Calculated properties

According to r²SCAN, Bi1 Ga2 O6 (P4$_2$/mnm, tetragonal) (remark: the magnetic order is undecided) has a net magnetization of 0.1 Bohr magnetons per atom.
At the r2SCAN+rVV10 level, gallium monotelluride (P$\bar{3}$m1, trigonal) shows a net magnetization of 0.0 Bohr magnetons per atom.